gaseous Fe(CO)4(NH3)⁻, doublet, in loosely held pieces, anion of: amminetetracarbonyliron
functional: ωB97X-D3(BJ)
shortest Fe-C distance: 1.772 Å
Fe-N distance: 3.992 Å

gaseous FeCp(OH), name: (cyclopentadienyl)(hydroxo)iron
functional: ωB97X-D3(BJ)
shortest Fe-C distance (center to ligand): 2.233 Å
longest Fe-C distance (center to ligand): 2.328 Å
Fe-O distance: 1.804 Å
Cp-Fe-O angle: 174 degrees

gaseous Fe(chd)(CO)2⁻, doublet, anion of: dicarbonyl(1,3-cyclohexadiene)iron
functional: ωB97X-D3(BJ)
shortest Fe-C distance (center to ligand): 1.741 Å
longest Fe-C distance (center to ligand): 2.127 Å
C-Fe-C angle: 99 degrees
smallest C-Fe-chd angle: 126 degrees
largest C-Fe-chd angle: 131 degrees

gaseous Fe(CO)3(OH2)⁻, doublet, in loosely held pieces, anion of: aquatricarbonyliron
functional: ωB97X-D3(BJ)
remark: a ground state's spin is unsure
shortest Fe-C distance: 1.781 Å